Simulation summary

r2SCAN predicts that carbon atom occupying an interstitial hole at the Σ3 (111)[1-10] symmetric tilt CSL boundary in CsCl-structure RuAl (best interstitial site found, one segregated atom per 0.62 nm² of boundary plane) (remark: not checked against measurements) has an E_seg relative to a bulk RuAl interstitial site (negative = bound) of 0.41 eV.

r2SCAN gives RuAl(110)/WC-type TaN(0001) CSL heterointerface (Ta-terminated TaN) with interstitial C (Γ = 1/1.51 atoms/nm², 6:10 interface supercell, twisted by 24.7°, TaN lattice strained 1.6% and -0.5%) (remark: not checked against measurements; an idealized interface, with no sites tried inside the TaN) a segregation energy at the most stable site, relative to an interstitial site in bulk RuAl (negative = favourable) of -1.26 eV.

r2SCAN gives B in an interstitial site at the commensurate RuAl(110)/TiN(111) interface with Ti termination on the TiN side (energetically preferred interstitial site, solute coverage of one atom per 1.64 nm², surface unit cells matched 13:21, relative rotation 11.3°, 1.7% and -1.2% strain on TiN) (remark: not checked against measurements; an idealized interface, with no sites tried inside the TiN) an E_seg relative to a bulk RuAl interstitial site (negative = bound) of -1.05 eV.

r2SCAN gives oxygen interstitial at the coincident-site interface joining RuAl(110) to the Si-terminated 3C-SiC(111) face (Γ = 1/1.64 atoms/nm², 13:20 interface supercell, twisted by 16.1°, SiC lattice strained 0.8% and -1.3%) (remark: not checked against measurements; an idealized interface, with no sites tried inside the SiC) a segregation energy at the most stable site, relative to an interstitial site in bulk RuAl (negative = favourable) of -2.63 eV.